Simulation summary

MgCdSn2O6 [Pm] / DFT (r2SCAN) / low-frequency dielectric constant: 8.7
Pb4SSeTe2 [P3m1] / DFT (r2SCAN) / lowest Γ-point phonon frequency excluding acoustic modes (imaginary reported as negative): 24.18 cm-1
BaRhAu2 [R-3m] / DFT-PBEsol / N(E) within ~0.2 eV of EF: 0.632 states/eV per atom / Fermi-surface average of vF: 4.611 10⁵ m/s / Hill shear modulus: 27.01 GPa / isotropic Young's modulus in the Voigt–Reuss–Hill (VRH) scheme: 71.37 GPa / C11: 165.0 GPa / C12: 58.89 GPa
monoclinic Sb4Se4TeS [P2/m] / DFT (LDA) / bulk modulus B0: 46 GPa